Formula	Space group	Functional	Remark	top zone-centre optical mode [cm-1]
Ga2LaPdSi	#107	DFT-PBEsol	without LO-TO splitting	339